Computed values

Compound	Symmetry	Functional	Remark	Result
monoclinic Cs$_{3}$Sb$_{2}$(NO$_{3}$)$_{3}$F$_{6}$	C2/c	r²SCAN	-	C$_{44}$ 8.0 GPa; C$_{55}$ 6.1 GPa; C$_{66}$ 4.6 GPa; C$_{15}$ -2.8 GPa; C$_{25}$ 0.5 GPa; C$_{35}$ -0.1 GPa
tetragonal LaMg$_{2}$Zn$_{2}$	I4/mmm	r²SCAN	elastically unstable	C$_{11}$ 32.8 GPa; C$_{12}$ 79.2 GPa; C$_{13}$ 45.5 GPa; C$_{33}$ 71.9 GPa; C$_{44}$ 36.8 GPa; C$_{66}$ 29.2 GPa
tetragonal TiTaMoGa	P4mm	r²SCAN	-	C$_{11}$ 294 GPa; C$_{12}$ 132 GPa; C$_{13}$ 121 GPa; C$_{33}$ 266 GPa; C$_{44}$ 93.4 GPa; C$_{66}$ 93.7 GPa
Mn2InGaO6	R3	r²SCAN+U	-	C$_{11}$ 325 GPa; C$_{12}$ 158 GPa; C$_{13}$ 122 GPa; C$_{33}$ 270 GPa; C$_{44}$ 72.1 GPa; C$_{14}$ 11.2 GPa